{"compound": "tetragonal Bi1 Lu5 Ni2", "space_group": "I4/mcm", "method": "r2SCAN+DMFT at 600 K with a fixed double counting, paramagnetic", "DMFT gap in the paramagnetic phase [eV]": 0.0, "effective mass enhancement from dynamical mean-field theory": 1.03, "DMFT-calculated electronic heat capacity coefficient per f.u. [mJ/(mol K²)]": 18.9, "largest DMFT instantaneous local moment m_inst along the spin quantisation axis [μB]": 1.00, "largest screened local moment along one axis from paramagnetic DMFT [μB]": 0.03}
{"compound": "orthorhombic As1 Cd1 P1", "space_group": "I2₁2₁2₁", "method": "r2SCAN+rVV10", "total magnetic moment per atom [μB/atom]": 0.00}
{"compound": "cubic Fe1 Rh7", "space_group": "Fm3̄m", "method": "r²SCAN", "maximum atomic magnetic moment μ_max [μB]": 3.47, "magnetization [T]": 0.00, "Fermi-level spin polarization magnitude [%]": 0.00, "energy of the lowest non-ferromagnetic order relative to the ferromagnetic state [meV per magnetic atom]": -81}
{"compound": "LaMg2Pd", "space_group": "Cmcm", "method": "r²SCAN", "E_f [eV/atom]": -0.54}
{"compound": "orthorhombic Ba2 O5 Sc2", "space_group": "Ima2", "method": "r2SCAN+rVV10", "cell volume per atom [Å3/atom]": 16.1}
{"compound": "MgZn2P2", "space_group": "P-3m1", "method": "r²SCAN", "modulus of rigidity [GPa]": 44, "elastic modulus (E) [GPa]": 111}
{"compound": "rhombohedral ordered ZnSe₀.₇₅S₀.₂₅", "space_group": "R3m", "method": "HSE", "calculated smallest direct gap [eV]": 2.48, "calculated band-gap energy (incl. SOC) [eV]": 2.34}
{"compound": "tetragonal Ag1 Cu8", "space_group": "I4/mmm", "method": "r²SCAN", "bulk modulus B [GPa]": 153}
{"compound": "tetragonal Hg1 Si1 Te4 Tl2", "space_group": "I4̄2m", "method": "HSE", "calculated Eg [eV]": 0.88}
{"compound": "beta-K₃AlF₆", "method": "r²SCAN", "cell volume per atom [Å3/atom]": 15.1}
{"compound": "monoclinic Lu2 Mn1 Sn2", "space_group": "C2/m", "method": "r²SCAN", "cell volume per atom [Å3/atom]": 23.5}
{"compound": "orthorhombic O7 Sc3 W1", "space_group": "C222₁", "method": "r2SCAN+U", "E_f [eV/atom]": -3.31}